DFT results

[DFT-r2SCAN] trigonal Na2PdC2 (P-3m1, no. 164): energy separation between the two highest valence bands = 0.00 eV
[DFT-r2SCAN] monoclinic AgPdF4 (C2/c, no. 15): dNN(Pd–F) = 1.95 angstrom, dNN(Ag–F) = 2.31 angstrom